First-principles data

1. CrB-type HfAl (space group Cmcm), ion: Al, by: vacancy, directions: 1: a learned potential (on structures that it relaxed and DFT didn't) Al vacancy migration barrier from a machine-learned potential 0.99 eV